Crystal, Case, Method, Remark, Site spin magnetisation (Voronoi-cell integration) [electrons], Local s-channel spin population (PAW-sphere projection) [electrons], p-projected spin magnetization within the atom's PAW sphere [electrons]
c-elemental silicon, "niobium interstitial, charge 0, spin 1/2, about C3v symmetry, nucleus: Si with 4 Si at 2.35 to 2.36 Å, 6.09 Å from the atom with the most spin, mean of 6 alike", HSE06, sensitive to the k-mesh, 0.005, 0.001, 0.001